elemental silicon (Si), substitutional Bi complexed with substitutional Pt, charge 0, spin 1/2, about Cs symmetry, nucleus: Pt with 3 Si at 2.31 to 2.33 Å and 1 Bi at 2.65 Å, part of the defect and with the most spin by DD-PBE0 on HSE06 geometries (remark: transition-metal guests' couplings missed their lab check; the ground state is unsure; the orbital term is left out, and may be large) => axial hyperfine parameter b for platinum-195 (defined by A∥ = a + 2b) 124 MHz